First-principles data

PBEsol on r²SCAN geometries gives dissolved In in ScAl (Pm-3m) (rich limits set by the pure elements or spontaneous vacancies, ignoring other compounds) (remark: the same calculation in r2SCAN missed its lab check; this route is in doubt) an equilibrium Ea for Sc-vacancy-assisted diffusion from the ground-state site, Sc-rich of 4.77 eV, an activation energy for Al-vacancy-mediated diffusion at equilibrium under Sc-rich conditions, referenced to the most stable site of 3.10 eV, an activation energy for Sc-vacancy-mediated diffusion at equilibrium under Al-rich conditions, referenced to the most stable site of 1.97 eV and an equilibrium Ea for Al-vacancy-assisted diffusion from the ground-state site, Al-rich of 4.04 eV.